Co2PdNi2 in R-3m, +2% biaxial strain in the (0001) plane | GGA-PBE | net spin moment: 1.04 μB per atom
Co2AgAl in Fm-3m | GGA-PBE | net spin moment: 0.47 μB per atom